First-principles data

| Formula | Symmetry | Case | Theory | Remark | Result |
|---|---|---|---|---|---|
| Rb2CdO2 (001) surface | Pbcn, No. 60 | 9.4 Å thick | PBEsol | - | EA 1.9 eV |
| Ti2FeIr | P4/mmm, No. 123 | - | PBEsol+DMFT | - | largest paramagnetic-state d-shell local moment at long times 0.632 μ_B; max. instantaneous d moment 1.774 μ_B |
| Ru5Ni | R32 | (10-10) surface, 5.3 Å film | PBEsol | - | calculated energy gap 0.0 eV |
| Ta3Mo (100) surface | P21/m, No. 11 | 10.6 Å thick | r²SCAN | - | WF 3.9 eV |
| Cd3ZnSe3Te | Pm, No. 6 | Hg substituting for Zn, 1 out of 4 | r²SCAN+D3(BJ)+SOC | doubtful: it includes the strain energy of another functional's geometry | ΔE_sub 1.0 eV |
| HfTi4C2N3 | R3m, No. 160 | neutral Hf-site vacancy, pure-element reservoirs, 40-atom supercell | PBEsol | - | formation energy E_f 5.1 eV |
| GeCu2O4 | Fddd, No. 70 | Ta substituting for Ge, 1 out of 4 | PBEsol | not the ground state | ΔE_sub -3.7 eV |
| Pu2Ir3Rh3B4 | P6/mmm, No. 191 | - | PBEsol+SOC | - | electronic DOS in a window of about ±0.4 eV centered on the Fermi energy 0.854 states/eV per atom; largest on-site spin moment 4.794 μ_B; maximum on-site orbital magnetic moment (absolute value) 3.032 μ_B |
| Ag5Al (010) surface | Cmmm, No. 65 | 6.0 Å thick | EAM (force field) | - | γ_surf 1.0 J/m2 |
| Y2Sc2Ge2N | I4/mmm, No. 139 | neutral Y antisite on the Sc site, cell size N_atoms = 35 | WC | - | electronic DOS in a window of about ±0.4 eV centered on the Fermi energy 0.616 states/eV per atom |
| Ba3Pd3Cu | - | (001) film, about 15 Å thick (on the ordered crystal's own axes), with Pt for the outermost Pd | HSEsol+SOC | - | electronic DOS in a window of about ±0.2 eV centered on the Fermi energy 0.261 states/eV per atom |
| HfPdIn | P-62m, No. 189 | - | r²SCAN+SOC | - | electronic DOS in a window of about ±0.2 eV centered on the Fermi energy 0.423 states/eV per atom |
| MnSb4Se7 | C2/m, No. 12 | - | LDA | not the ground state | calculated E_LUMO − E_HOMO 0.054 eV |
| LuO2 | C2/m | Ti substituting for Lu, 1 in 8 | optB88-vdW | doubtful: it includes the strain energy of another functional's geometry | ΔE_sub 1.9 eV |
| V6WMo | P4/mmm, No. 123 | neutral vanadium-site vacancy (site 2 of 3), pure-element reservoirs, 32-atom supercell | PBEsol | - | formation energy E_f 3.1 eV |
| purple plague (gold dialuminide) | - | Ta substituting for Al, 1 out of 32 | r²SCAN | - | a-axis lattice constant 6.021 Å; average bond length at the dopant site (4 nearest neighbors) 2.646 Å; ΔV_atom/V_atom 0.524 % |